ordered Hf$_{0.5}$Zr$_{0.5}$O$_{2}$ in Pc, pair made of a W dopant on a Hf site and an O vacancy defect, polar orthorhombic, layer-by-layer Hf/Zr ordering on (001), defect charge -1, total spin 1/2, O site (nearest neighbors: 1 Hf + 2 Zr, avg. 2.11 Å), defect point group ≈ C1
functional: DD-PBE0 on HSE06 geometries
remark: this charge is never the stable one; the ground state is unsure
summed spin population Σρ(Hf): 0.01 electrons
summed spin population Σρ(O): 0.19 electrons
summed spin population Σρ(W): 0.81 electrons
summed spin population Σρ(Zr): -0.01 electrons

baddeleyite-type HfO$_{2}$, pair made of a Mg dopant on a Hf site and a Si dopant on a Hf site, q = -1, S = 1/2, approximately C1 symmetry
functional: DD-PBE0 on HSE06 geometries
remark: this charge is never the stable one
summed spin population Σρ(Hf): -0.02 electrons
summed spin population Σρ(Mg): 0.00 electrons
summed spin population Σρ(O): 1.02 electrons
summed spin population Σρ(Si): 0.00 electrons